Simulation summary

[DFT (PBEsol)] Ru4NiSi5 (C2/m, monoclinic), (100) surface plane, 5.9 Å slab: density of states within about 0.2 eV of the Fermi level = 0.653 states/eV per atom
[DFT (PBEsol)] CeCuOTe (P4/nmm, tetragonal), (100) surface plane, 4.0 Å slab: mean distance to the nearest neighbour = 2.337 Å, distance between the film's outermost nuclei = 3.285 Å, shortest distance between two atoms = 2.221 Å